DFT results

rVV10 run on MoWSe2Te2 (Cm), two-dimensional structure, 1L finished: cleavage energy = 0.4 J/m^2
rVV10 run on TlRuOCl4 (C2/m), two-dimensional structure, 1L finished: enthalpy of formation = -0.9 eV per atom
r²SCAN run on In5ZnMg4 (P-1), neutral Mg interstitial, supercell size: 30 atoms (remark: doubtful: a label or description may not fit the structure that was computed) finished: density of states N(E) averaged over approximately EF ± 0.4 eV = 0.352 states/eV per atom
HSE06 run on ZrHfSc6O12 (Pm) finished: computed energy gap = 0.0 eV
r²SCAN run on ThSe, (110) film, about 10 Å thick, with Y for the outermost Th finished: vacuum work function = 2.2 eV
PBEsol run on Co3Pt (Fmmm) finished: density of states N(E) averaged over approximately EF ± 0.4 eV = 1.145 states/eV per atom, spin polarization P close to the Fermi level = -54.76 %, Voigt–Reuss–Hill shear modulus = 108.6 GPa, Young's modulus (Voigt–Reuss–Hill average) = 283.7 GPa, largest local magnetic moment (spin contribution) = 1.729 μB, Poisson's ratio νH in the Hill approximation = 0.306
r²SCAN run on Ag2HgGeS3Te (Cm), (010) surface, 12.0 Å film finished: computed energy gap = 1.1 eV
PBEsol run on Cr2O3 (Immm), (0 1 0) face, 5.8-Å-thick slab (remark: not the ground state) finished: magnetization M = 1.2 μ_B/atom
HSE06 run on Ge5Si2C (Pm), neutral C vacancy, 32-atom cell finished: density of states N(E) averaged over approximately EF ± 0.4 eV = 0.145 states/eV per atom
r2SCAN+D3(BJ) run on Al2Ru (I4/mmm), Ag on the Ru site, sublattice concentration 1/16 finished: substitution energy = 2.9 eV
HSE06 run on AlSb, Mo on the Al site, sublattice concentration 1/16 finished: total magnetic moment per cell = 1 μB, largest local magnetic moment (spin contribution) = 0.971 μB
LDA run on FePt2 (I4/mmm) finished: density of states N(E) averaged over approximately EF ± 0.2 eV = 0.819 states/eV per atom, average electron speed at the Fermi level = 4.652 10⁵ m/s, spin polarization P close to the Fermi level = -15.36 %, largest local magnetic moment (spin contribution) = 2.921 μB
HSE06 run on AlRuBa2O6 (Fm-3m) (remark: not the ground state) finished: bulk modulus B = 177 GPa
r²SCAN run on HRhS2, P on the S site (4-fold site) in a sheet, sublattice concentration 1/16 finished: computed HOMO-LUMO gap = 0.000 eV
r2SCAN-L run on TiGe2 (P6_222) (remark: doubtful: it includes the strain energy of another functional's geometry) finished: enthalpy of formation = -0.3 eV per atom
mBEEF run on PtSn2TaSe8 (P3m1), P on the Se site (site 5 of 8), sublattice concentration 1/32 (remark: doubtful: it includes the strain energy of another functional's geometry) finished: substitution energy = 1.0 eV